Computed values

HSE06 (relaxed in HSE06) + transition-state theory with r2SCAN prefactors gives V_O defect in amorphous In-Ga-Zn oxide, In/Ga/Zn = 1/3/6 (avg. over sites) (remark: a learned potential made the glass; not checked against measurements) a base-10 logarithm of the transition-state-theory rate (per second) for the lowest-barrier vacancy hop, q = +2, 100 °C of 2.8.
HSE gives the C$_\text{O}$–Ti$_\text{Ga}$ center in β-gallium sesquioxide (charge 0, spin 1/2, on the Ga site with 6 O at a mean 2.00 Å and the O site with 3 Ga at a mean 1.87 Å, about Cs symmetry, nucleus: Ti with 1 C at 1.91 Å and 5 O at 1.92 to 2.15 Å, part of the defect, 1.91 Å from the atom with the most spin) (remark: not checked against measurements; this charge is never the stable one) a C$_Q$(⁴⁷Ti) of -45.9 MHz and a η of 0.72.
binary-encounter-Bethe (BEB) theory on G0W0 levels//ωB97X-D3(BJ) gives gaseous Ru(dmpd) (name: (2,4-dimethylpentadienyl)ruthenium) (remark: not checked against measurements) a total ionisation cross section σ$_{ion}$ for 50 eV electrons of 27.5 Å², a total ionisation cross section σ$_{ion}$ for 70 eV electrons of 28.4 Å², a total ionisation cross section σ$_{ion}$ for 100 eV electrons of 27.2 Å², a total ionisation cross section σ$_{ion}$ for 200 eV electrons of 21.3 Å², a total ionisation cross section σ$_{ion}$ for 500 eV electrons of 12.4 Å² and a total ionisation cross section σ$_{ion}$ for 1000 eV electrons of 7.48 Å².
harmonic transition-state theory on RPBE//rev-vdW-DF2 gives the reaction Si3H8* → SiH3SiH2* + SiH3* on Si-terminated C54-TiSi2(111) precovered with 3.9 (Cp) per nm² (1.82 nm² cell) (remark: it may split as it lands; the layer has a lower arrangement that the search missed; the saddle has no imaginary mode on a rigid slab; the layer rearranges into a higher form than its reference, and a lower one may exist; DFT didn't follow the whole path; the reactant is unbound in this method, so this means little) a log₁₀ of the forward rate constant k$_f$ (s⁻¹) at 200 °C of -27.7, a log₁₀ of the forward rate constant k$_f$ (s⁻¹) at 300 °C of -21.2 and a log₁₀ of the forward rate constant k$_f$ (s⁻¹) at 400 °C of -16.6.
LAK on r2SCAN geometries gives an O atom (bonded to 3 In and 1 Ga; 3.68 Å from the defect) at interstitial H (charge -1; as a hydroxyl; nearest metals In at 2.5 Å, In at 2.7 Å, In at 2.8 Å, Ga at 2.8 Å and Ga at 2.9 Å) in non-crystalline In–Ga–Zn oxide with [In]:[Ga]:[Zn] = 10:1:1 (remark: such values missed their lab check; a learned potential made the glass; it may ionize in a larger cell; metals trap two of the electrons, and in HSE06 such forms are almost never as stable as charge +1) a C_Q(¹⁷O) of 2.86 MHz.
RPBE ΔSCF on r2SCAN+rVV10 geometries gives a C atom (bonded to 3 H and Si; one of 3 alike) of intact adsorbed SiMe3(NH2) on bare (111)-oriented copper surface (adsorption density 1.14 nm⁻²) (remark: its lab check passed, but had no case like this; the hole is probably overscreened in this small cell) a C 1s BE (vs. E$_F$, one-point calibration to experiment) of 284.39 eV.
r2SCAN+rVV10 gives Ir(111) precovered with 0.25 ML O at fcc hollow sites in a (2×2) arrangement, plus 11.8 adsorbed F per nm² (lateral cell area of 1.02 nm²) (remark: a rebuilt layer, which a real surface needn't reach; from a provisional projection; r2SCAN+rVV10's magnetism here may be an artefact) a mean ICOHP of the intact back bonds to Ir, O before the modification (surface Ir bonded to 1 F of the added atoms) of -1.44 eV and a mean ICOHP of the intact back bonds to Ir, O after the modification (surface Ir bonded to 1 F of the added atoms) of -1.47 eV.
HISS gives the O$_\text{As}$–V$_\text{As}$ center in zinc blende gallium monoarsenide (total magnetic moment 0 μB for q = +2 and 1 μB for q = +1, metastable configuration at q = +2) (remark: one charge is never the lowest (negative U); such values missed their lab check) a vertical emission energy for radiative electron capture at charge state +2 of 0.63 eV, a vertical defect-to-conduction-band transition energy, initial charge +1 of 1.59 eV, an E$_{em}$^vert (h⁺ capture, initial q = +1) of 0.13 eV and an E$_{opt}$ (vertical), hole photoionization to the valence band from charge +2 of 1.09 eV.
RPBE//r2SCAN+rVV10 predicts that the reaction N-SiH2(NH2)* + NH3 → N-SiH(NH2)2* + H2 (co-reactant's ligand exchange; following N-H* + SiH2(NEt2)2 → N-SiH2(NEt2)* + HNEt2 and then N-SiH2(NEt2)* + NH3 → N-SiH2(NH2)* + HNEt2; the grafted Si is bonded to one NH of the surface) on β-Si$_3$N$_4$(0001) functionalized with 6.0 NH$_2$ and 6.0 NH per square nanometer (periodic cell with a 1.50 nm² cross section) (remark: not checked against measurements) has an E(pre-reaction complex) − E(surface) − E(gas-phase reactant) of -0.04 eV, a ΔE$_{rxn}$ (separated reactants → separated products) of -0.27 eV, an energy of reaction ΔE$_r$ at the most favourable site studied (reactants and products both separated) of -0.27 eV, a ΔE (separated reactants → adsorbed products, before desorption) of -0.26 eV and an energy required to desorb the gaseous product of -0.01 eV.
HSE06 + one-dimensional multiphonon theory gives the Al$_\text{Ga}$–V$_\text{Zn}$ center in indium gallium zinc oxide (space group P2/m, monoclinic) (cation-ordered structure, total magnetic moment 1 μB for q = -1 and 0 μB for q = -2) (remark: one charge is never the lowest (negative U); the carrier changes its orbital on the way; from an extrapolated curve; near or past the s-wave limit, so it only shows fast capture; such values missed their lab check badly, and real capture can be far faster) a direct NMP hole capture cross section, 300 K, charge state -2 of 4.3e-13 cm², a direct NMP hole capture cross section, 150 K, charge state -2 of 9.7e-13 cm², a direct NMP hole capture cross section, 450 K, charge state -2 of 2.5e-13 cm², a hole trapping coefficient at room temperature via direct multiphonon emission, trap charge state -2 prior to capture of 3.5e-06 cm³/s and an activation energy of the hole capture cross section near 300 K for charge state -2 of -0.03 eV.
HSE06 on r2SCAN geometries predicts that a Ga atom (bonded to 4 O; 3.84 Å from the defect) at two interstitial H from a split H2 (charge 0; as one H on metal and a hydroxyl; the metals nearest to either H are In at 1.9 Å, Zn at 2.4 Å, Zn at 2.4 Å, Zn at 2.5 Å and Zn at 2.5 Å) in non-crystalline In–Ga–Zn oxide with [In]:[Ga]:[Zn] = 2:1:2 (remark: such values missed their lab check; a learned potential made the glass) has a C_Q(⁷¹Ga) of -16.8 MHz.
ωB97M-V/C-PCM//B3LYP-D4 predicts that the aqueous cleavage of the Ge-Ge bond of GeH(OH)2-GeH3 (a cluster model of germanium) by HF with H3O⁺ (3 further explicit waters, etchant at 1 mol/L, its parts already together, associative path) (remark: this method missed its lab check; in ωB97M-V/SMD it lies below a neighboring minimum, so is no barrier from that side) has a Gibbs energy change at 25 °C on going from the separated reactants to transition state 1 (Ge-F formation accompanied by 2 H transfers) of 72.9 kJ mol⁻¹.